Computed values

formula; space group; theory; remark; formation energy [eV atom⁻¹]
Hg3SeTe2; I-4m2; DFT-LDA; -; -0.15
MoWSSe3; #156; rev-vdW-DF2; -; -0.70
Nd2Mn3FeSi4 (neodymium manganese iron silicide); #115; GGA-PBE; -; -0.57
CoZr3Ni2Si3 (cobalt zirconium nickel silicide); #156; vdW-DF-C09; doubtful: it includes the strain energy of another functional's geometry; -0.48
Ni3N4 (nickel nitride); #227; GGA-PBEsol; -; 0.50
Na4Zn4AsP3; #215; GGA-PBE; -; -0.27
W2Co3Ag intermetallic; #166; GGA-PBE; -; 0.45
NbTiN (niobium titanium nitride); #31; PET-OMAD-S (machine-learned potential); -; -1.29